DFT results

tetragonal GaSbSi$_{2}$ (I$\bar{4}$2d, No. 122) by r²SCAN+rVV10 -> largest eigenvalue of κ$_{lat}$ (r2SCAN, phonon BTE, T = 300 K) 57.62 W m⁻¹ K⁻¹, κ$_{L}$ enhancement of the isotopically pure crystal over natural abundance at room temperature in r2SCAN with van der Waals interactions 7.67 %
tetragonal ScNbGe (scandium niobium germanide) (I4/mmm, No. 139) by DFT (r2SCAN) -> volume per atom 18.9 Å³/atom
monoclinic LiCd$_{2}$InS$_{4}$ (lithium cadmium indium sulfide) (Cm, No. 8) by r²SCAN+rVV10 -> computed minimum direct band gap 1.74 eV
orthorhombic Zr$_{2}$ZnC (zirconium zinc carbide) (Cmcm, No. 63) by linear response in r²SCAN -> EPC constant λ 0.32